DFT results

* Al5B2P2Sb5 (R3m, #160), with the lattice vectors of Al5B2P2As5: DFT (r2SCAN) density of states within about 0.4 eV of the Fermi energy 0.100 states/eV per atom
* In2AlGaN3As (Cm, #8): DFT-PBEsol density of states within about 0.4 eV of the Fermi energy 0.136 states/eV per atom, maximum phonon frequency at Γ (simulation cell) 578.5 cm-1
* rock-salt TiN: DFT (LDA) density of states within about 0.4 eV of the Fermi energy 0.398 states/eV per atom
* CaPdRuGe2 (I-4m2): AM05 density of states within about 0.4 eV of the Fermi energy 0.424 states/eV per atom
* ZrNbAl2Ga2 (Imm2, #44): SCAN+rVV10 density of states within about 0.4 eV of the Fermi energy 0.358 states/eV per atom, mixing energy relative to ZrNbAl4 and ZrNbGa4 in the F-43m structure -49.71 meV atom⁻¹
* V2NbCN2 (Imm2, #44): DFT (r2SCAN) density of states within about 0.4 eV of the Fermi energy 0.279 states/eV per atom
* Re9CN2 (P-62m, #189): DFT-PBEsol density of states within about 0.4 eV of the Fermi energy 0.437 states/eV per atom, G_H 239.7 GPa, Hill Young's modulus E_H 603.9 GPa, maximum phonon frequency at Γ (simulation cell) 655.8 cm-1, mixing energy relative to Re3N and Re3C in the P-6m2 structure -5.009 meV atom⁻¹, Poisson's ratio (Hill) 0.260
* LaPdIn2 (Fm-3m, #225): DFT (LDA) density of states within about 0.4 eV of the Fermi energy 0.479 states/eV per atom, G_H 8.16 GPa, Hill Young's modulus E_H 23.76 GPa, maximum phonon frequency at Γ (simulation cell) 168.6 cm-1, Poisson's ratio (Hill) 0.455, v_L (polycrystal) 3.310 km/s
* Ca2ScSe3 (C2/m): DFT-PBEsol density of states within about 0.4 eV of the Fermi energy 0.395 states/eV per atom
* Hf2Ti3NbN6 (P-6m2, #187): hybrid DFT (HSE06) density of states within about 0.4 eV of the Fermi energy 0.251 states/eV per atom
* A15 Mo3Pt (Pm-3n): hybrid DFT (HSE06) density of states within about 0.4 eV of the Fermi energy 0.742 states/eV per atom
* MoB2 (P63/mmc, #194), with the lattice vectors of CrB2: hybrid DFT (HSE06) density of states within about 0.4 eV of the Fermi energy 0.163 states/eV per atom
* LuScTi4Co6 (I4/mmm): r²SCAN+rVV10 density of states within about 0.4 eV of the Fermi energy 0.436 states/eV per atom, spin polarization near the Fermi level 63.25 %, largest atomic spin magnetic moment 1.305 μB, mixing energy relative to ScTi2Co3 and LuTi2Co3 in the P4/mmm structure -60.27 meV atom⁻¹
* ScPtNiIn (I-4m2): DFT (LDA) density of states within about 0.4 eV of the Fermi energy 0.592 states/eV per atom
* LaZrBi (P4/nmm): r²SCAN+SOC density of states within about 0.4 eV of the Fermi energy 0.892 states/eV per atom
* B3P2Bi (P3m1, #156): DFT (LDA) density of states within about 0.4 eV of the Fermi energy 0.101 states/eV per atom